DFT results

With DFT (r2SCAN), we obtain for Pb3HfTi2O9 (space group Cmmm) a largest O–ligand distance in the first coordination shell of 2.074 Å.
With DFT (PBE), we obtain for cubic TiH2 (remark: doubtful: the average over energy may be far from the value at the Fermi level itself, and can even change the other way) a density of electronic states g(E) within roughly 0.2 eV on either side of the Fermi level of 0.584 states/eV per atom.
Calculations on SbGaAlN3 (space group Cc, #9) with SevenNet-0+D3(BJ) (machine-learned potential) yield a G_Hill of 59.25 GPa, a Young's modulus E in the Hill approximation of 153.8 GPa, a ν_VRH of 0.298, an isotropic aggregate VP of 6.079 km/s, a transverse acoustic velocity vT in polycrystalline form of 3.259 km/s and a Debye temperature (elastic) of 461.7 K.
Calculations on TiCo2Al2 (space group I4mm) (-2% uniaxial strain along [100]) with DFT (PBEsol) yield a density of electronic states g(E) within roughly 0.2 eV on either side of the Fermi level of 0.708 states/eV per atom, an E_strain of 3.337 meV per atom and a stress along the uniaxial loading direction (positive for tension) of -4.180 GPa.
Calculations on WZrSi2 (space group Pmc2_1, #26) with MACE-MPA-0 (machine-learned potential) yield a G_Hill of 56.79 GPa, a Young's modulus E in the Hill approximation of 151.8 GPa, a ν_VRH of 0.337, an isotropic aggregate VP of 5.147 km/s, a transverse acoustic velocity vT in polycrystalline form of 2.554 km/s and a Debye temperature (elastic) of 340.1 K.
Calculations on Cs2PtH6 (space group Fm-3m) with DFT (r2SCAN) yield a bulk modulus of 14 GPa.
Calculations on IrPt3Si4 (space group Pm, #6) (biaxial ε∥ = -1.5%, (001) plane) with DFT (PBE) yield a calculated bandgap energy of 0.00 eV.
Calculations on SrMgO2 (space group Pnma, #62) with MACE-MPA-0 (machine-learned potential) yield a bulk modulus of 78 GPa.
Calculations on Pb2SnTiO6 (space group P4mm, #99) with MACE-MPA-0 (machine-learned potential) yield a bulk modulus of 76 GPa.
Calculations on a 2D sheet of GeBiSbTe4 (strained +2.4% along both in-plane axes) with RPBE (remark: doubtful) yield a conduction band minimum below the vacuum level of 5.28 eV.
Calculations on a sheet of CdSc2Se4 (on the lattice of MgSc2Se4) with DFT (r2SCAN) yield a calculated minimum direct band gap of 1.644 eV.
Calculations on MnFePdNi5 (space group P4/mmm, #123) with PET-OMat-S (machine-learned potential) yield a lowest ω_opt(Γ) (< 0 if imaginary) of 135.6 1/cm.